DFT results

formula; case; functional; remark; result
a free-standing (110) film of 12 cation layers cut from monoclinic (P21/c) ZrO2; bare; r2SCAN+rVV10; this method missed its lab check; "percent change in the distance between cation planes 1 and 2 with respect to the bulk (counting inward from each surface and averaging the two) -16.2 %; percent change in the distance between cation planes 2 and 3 with respect to the bulk (counting inward from each surface and averaging the two) 7.1 %; percent change in the distance between cation planes 3 and 4 with respect to the bulk (counting inward from each surface and averaging the two) -4.5 %; percent change in the distance between cation planes 4 and 5 with respect to the bulk (counting inward from each surface and averaging the two) 1.7 %; percent change in the distance between cation planes 5 and 6 with respect to the bulk (counting inward from each surface and averaging the two) -1.3 %; percent change in the distance between cation planes 6 and 7 with respect to the bulk (counting inward from each surface and averaging the two) 0.8 %"
hydrogen-covered silicon (110) surface; neutral N atom on Si's site, surface cell area 1.25 nm²; rev-vdW-DF2//r2SCAN+rVV10; "r2SCAN+rVV10 missed its lab check; includes a rearrangement of the surface"; "segregation energy, 6th atomic layer → first (top) atomic layer (negative = favourable) -1.08 eV; energy change on moving the atom from the sixth layer to the second layer -0.45 eV; 6th-to-3rd-layer segregation energy, negative when segregation is favoured 0.04 eV; E_seg(6→4), negative = favourable 0.00 eV"
3C-CSi; substitutional Be impurity at the C site, charge q = 0, 2S = 2, n_def = 1×10²⁰ cm⁻³; r2SCAN + T-matrix and Boltzmann transport; "this method missed its lab check; leaves out scattering by the defect's spin or reorientation; may not be converged in the phonon mesh"; "lattice thermal conductivity at 300 K with defect scattering from the mass difference only 502 W m⁻¹ K⁻¹; lattice thermal conductivity κL at 300 K including only the force-constant perturbation of the defect 174 W m⁻¹ K⁻¹"
single Mo atom adsorbed on a pseudomorphic Zn bilayer on Cu(111); -; r2SCAN+rVV10; "this method missed its lab check on metal adatoms; the adatom is metastable, as it's lower once it enters or rearranges the surface; functionals disagree on its spin; the added element's arrangement is assumed"; E_ads (vs. isolated atom, negative = bound) -1.790 eV
N on O's site in amorphous In-Ga-Zn oxide (In:Ga:Zn = 10:1:1); at an O site originally bonded to In at 2.07 Å, In at 2.10 Å, In at 2.16 Å; HISS; "a learned potential made the glass; not checked against measurements, and a related check on crystals missed; one site in one model"; "(-/+) level's depth below the conduction band minimum 0.54 eV; (-/+) level relative to the valence band maximum 2.46 eV"
Si(001)-(2×1):H at an in-plane strain of +3.0%; neutral Al atom on Si's site, surface cell area 2.51 nm²; rev-vdW-DF2//r2SCAN+rVV10; r2SCAN+rVV10 missed its lab check; "E_seg(9→6), negative = favourable -0.01 eV; segregation energy from the ninth atomic layer to the top atomic layer, with that site's H gone to the gas as ½ H2 (negative if favourable) -0.14 eV"
gas-phase dissociative electron attachment e⁻ + GeMe3(CF3) → GeMe2(CF3) + CH3⁻; -; PBE0-D3(BJ)//ωB97X-D3(BJ); not checked against measurements; thermodynamic threshold energy at 0 K 3.46 eV
gaseous Y(NH2); name: amidoyttrium; binary-encounter-Bethe (BEB) theory on Hartree-Fock orbitals with an ωB97M-V threshold; "not checked against measurements; Hartree-Fock's electronic state may differ from DFT's"; "total electron ionization cross section at 8 eV 1.69 Å²; total electron ionization cross section at 10 eV 3.14 Å²; total electron ionization cross section at 12 eV 4.33 Å²; total electron ionization cross section at 15 eV 5.69 Å²; total electron ionization cross section at 20 eV 7.24 Å²; total electron ionization cross section at 30 eV 8.60 Å²"
the transition state in the aqueous oxidation of the Ge-H bond of Ge(SiH3)(OH)2-H (a cluster model of SiGe) by H2O2; "3 further explicit waters, etchant at 1 mol/L, one-step oxidation; at this point: Ge-O forms, H-O forms, Ge-H breaks, O-O breaks and 4 H transfers"; ωB97M-V/SMD//B3LYP-D4; probably too high, as this functional overestimates saddles with a long O-O bond; "Wiberg bond index of the Ge–H bond to the leaving group 0.56; central Ge atomic charge (IAO) 1.03 e; leaving-hydrogen IAO charge 0.02 e; Ge-O WBO (bond being formed) 0.11"
clean Mo(110); "reaction Hf(NMe2)4 → Hf(NMe2)3* + NMe2* (Hf(NMe2)4 = tetrakis(dimethylamido)hafnium) at a full inhibitor layer of butanethiol (bound by BuSH → C4H9S* + ½ H2; 5.9 per nm²), less one molecule per cell,, 1.54 nm² surface unit cell, gas-phase pressure of 10 Pa"; transition-state theory on rev-vdW-DF2//r2SCAN+rVV10; "not checked against measurements; a surface atom is drawn up, over an unknown barrier; from a constrained structure, not a true saddle; the final products' energy is unknown; with estimated vibrations"; "log10(r_net / s⁻¹) per site at 150 °C, competing reactions neglected -76.6; log10(r_net / s⁻¹) per site at 250 °C, competing reactions neglected -63.2; log10(r_net / s⁻¹) per site at 350 °C, competing reactions neglected -54.0"
a-In–Ga–Zn–O with cation ratio In:Ga:Zn = 1:4:1; "O atom (bonded to 2 Ga and 1 Zn; 2.91 Å from the defect) at an O vacancy holding two H (charge +2; as one H on metal and a hydroxyl; the missing O was bonded to 3 Ga; nearest metals Ga at 1.8 Å, Ga at 2.4 Å, Ga at 2.8 Å, Ga at 2.9 Å and Ga at 3.1 Å)"; DFT (r2SCAN); "not checked against measurements; a learned potential made the glass; without the cell's charged background, about 0.2 eV higher per unit of positive charge; with the core hole its sign may differ"; "initial-state chemical shift of the O 1s binding energy from its mean in the defect-free film 0.01 eV; change in the atom's initial-state O 1s binding energy on introducing the defect -0.16 eV"
W(NtBu)2(NMe2)2 adsorbed on dried amorphous SiO2, with strained, exposed Si and 1.4 free OH per nm²; coverage 0.34 per nm², intact; RPBE-D3//r2SCAN+rVV10; "the same calculation in r2SCAN+rVV10 missed its lab check; one small patch, and a learned potential made the glass; the surface is metastable, as it has a lower form"; adsorption energy (negative if bound) -2.68 eV